First-principles data

Ga₃P₂Sb [P3m1] (with the lattice vectors of Ga₃As₂Sb) was studied in SevenNet-0 (machine-learned potential), where its incompressibility equals 27 GPa.